Within r2SCAN meta-GGA, hexagonal Gd2PtSb2 (P63mc) is found to have an energy of formation of -1.26 eV per atom.
triclinic FrKAu2Cl6 (P1) was studied in HSEsol, where its energy of formation equals -1.09 eV per atom.
Within HSE06 hybrid DFT, tetragonal CaBe(CO3)2 (I-42d) is found to have an energy of formation of -2.16 eV per atom.
Within r2SCAN meta-GGA, PdPtBe (Cmcm) is found to have an energy of formation of -0.51 eV per atom.